Computed values

Within SG4, YAu6Al (C2/m, monoclinic) is found to have a density of states within about 0.2 eV of the Fermi energy of 0.298 states/eV per atom. Within r2SCAN, CaNi2In2(0 0 1) (C2/m, monoclinic) (film thickness 9.7 Å) (remark: doubtful) is found to have a density of states within about 0.2 eV of the Fermi energy of 0.656 states/eV per atom. BaIr2As2(1 0 0) (I4/mmm, tetragonal) (film thickness 8.1 Å) was studied in HSEsol, where its density of states within about 0.2 eV of the Fermi energy equals 0.193 states/eV per atom. Within HSEsol, a sheet of HfNbSnS6 (P312) (2 layers) is found to have a density of states within about 0.2 eV of the Fermi energy of 0.147 states/eV per atom. CaMgYZn(1 1 0) (F-43m, cubic) (film thickness 5.2 Å) was studied in r²SCAN+SOC, where its density of states within about 0.2 eV of the Fermi energy equals 0.618 states/eV per atom. Within PBEsol, Mn4AlC2As(11-20) (P-6m2, hexagonal) (film thickness 5.8 Å) is found to have a density of states within about 0.2 eV of the Fermi energy of 0.753 states/eV per atom, a near-EF spin polarization of -33.63 % and a maximum spin magnetic moment on a single atom of 2.029 Bohr magnetons. The (001) surface of NbNi2 (I4/mmm) (3.9 Å film) was studied in r²SCAN+rVV10, where its density of states within about 0.2 eV of the Fermi energy equals 1.353 states/eV per atom. Within HSE03, Ni2CuAl5 (R3m, rhombohedral) is found to have a density of states within about 0.2 eV of the Fermi energy of 0.295 states/eV per atom. Within SOGGA, a (1 0 1) slab of chromium nitride (CrN) (I4/m, tetragonal) (film thickness 8.5 Å) is found to have a density of states within about 0.2 eV of the Fermi energy of 0.538 states/eV per atom, a near-EF spin polarization of 10.57 % and a maximum spin magnetic moment on a single atom of 2.088 Bohr magnetons. Hf2MoPd (Fm-3m, cubic) was studied in LDA, where its density of states within about 0.2 eV of the Fermi energy equals 0.422 states/eV per atom and its Fermi velocity averaged over the Fermi surface equals 4.426 10⁵ m/s. Within HSE06, a slab model of the (110) surface of VPt8 (thickness ≈ 12 Å) is found to have a density of states within about 0.2 eV of the Fermi energy of 0.770 states/eV per atom. The (110) surface of RhPt2Al3 (P4/mmm) (8.2 Å film) was studied in v2-sregTM, where its density of states within about 0.2 eV of the Fermi energy equals 0.352 states/eV per atom. Within HSE06, LaPdIn4(1 1 0) (Cmcm, orthorhombic) (film thickness 13.2 Å) is found to have a density of states within about 0.2 eV of the Fermi energy of 0.350 states/eV per atom. RuRh2NiAl4(1 1 0) (P4mm, tetragonal) (film thickness 6.3 Å) was studied in PBEsol, where its density of states within about 0.2 eV of the Fermi energy equals 0.474 states/eV per atom. A slab model of the (0001) surface of Au3Sb2 (thickness ≈ 8 Å) was studied in HISS, where its density of states within about 0.2 eV of the Fermi energy equals 0.387 states/eV per atom. Within PBEsol, La6AuAg2 (P-3m1, trigonal) is found to have a density of states within about 0.2 eV of the Fermi energy of 1.011 states/eV per atom. Ti3Rh(0 0 1) (Cmcm, orthorhombic) (film thickness 4.4 Å) was studied in rev-vdW-DF2, where its density of states within about 0.2 eV of the Fermi energy equals 1.550 states/eV per atom. Within PBEsol, the (100) surface of MgZn2Al2 (I4/mmm) (9.7 Å film) (remark: doubtful) is found to have a density of states within about 0.2 eV of the Fermi energy of 0.414 states/eV per atom. Within rev-vdW-DF2, TiPtGe2 (Pmc2_1, orthorhombic) is found to have a density of states within about 0.2 eV of the Fermi energy of 0.574 states/eV per atom. Within r2SCAN, the (100) surface of Pt4Ni3Sn (I4/mmm) (9.7 Å film) is found to have a density of states within about 0.2 eV of the Fermi energy of 0.808 states/eV per atom, a near-EF spin polarization of -49.01 % and a maximum spin magnetic moment on a single atom of 1.046 Bohr magnetons. niobium(III) oxide (Nb2O3) (C2/c, monoclinic) was studied in r²SCAN+D3(BJ)-ATM, where its density of states within about 0.2 eV of the Fermi energy equals 0.232 states/eV per atom. Within r2SCAN, HfZr2MoC4 (R3m) is found to have a density of states within about 0.2 eV of the Fermi energy of 0.221 states/eV per atom. Within vdW-DF-C09, Ru5Rh (R32, rhombohedral) is found to have a density of states within about 0.2 eV of the Fermi energy of 0.897 states/eV per atom. CaLa2Zn(0 0 1) (Immm, orthorhombic) (film thickness 18.4 Å) was studied in r2SCAN, where its density of states within about 0.2 eV of the Fermi energy equals 1.241 states/eV per atom. Within r2SCAN, MgPtGa3(1 0 0) (I4mm, tetragonal) (film thickness 7.6 Å) (remark: doubtful) is found to have a density of states within about 0.2 eV of the Fermi energy of 0.323 states/eV per atom. Within r2SCAN, LaCo2Ga5(0 1 0) (Immm, orthorhombic) (film thickness 10.2 Å) is found to have a density of states within about 0.2 eV of the Fermi energy of 0.497 states/eV per atom. Within PBEsol, hcp tin(0001) (film thickness 10.6 Å) is found to have a density of states within about 0.2 eV of the Fermi energy of 0.604 states/eV per atom. Within HISS, a (311) film of IrSn2 (about 8 Å thick, with Ge for the outermost Sn) is found to have a density of states within about 0.2 eV of the Fermi energy of 0.457 states/eV per atom. Within r²SCAN+rVV10, Hf2CrN3(0 0 1) (I4/mmm, tetragonal) (film thickness 13.1 Å) is found to have a density of states within about 0.2 eV of the Fermi energy of 0.273 states/eV per atom, a near-EF spin polarization of 7.67 % and a maximum spin magnetic moment on a single atom of 3.071 Bohr magnetons. Within HSE06, Mg4AgGa5(1 0 1) (P4/mmm, tetragonal) (film thickness 8.9 Å) is found to have a density of states within about 0.2 eV of the Fermi energy of 0.329 states/eV per atom. Within r2SCAN, Cu3Sn(3 1 1) (Pm-3m, cubic) (film thickness 10.3 Å) is found to have a density of states within about 0.2 eV of the Fermi energy of 0.316 states/eV per atom. A (001) film of La2SnO (about 9 Å thick (on the ordered crystal's own axes), with Lu for the outermost La) was studied in HSE06, where its density of states within about 0.2 eV of the Fermi energy equals 0.176 states/eV per atom.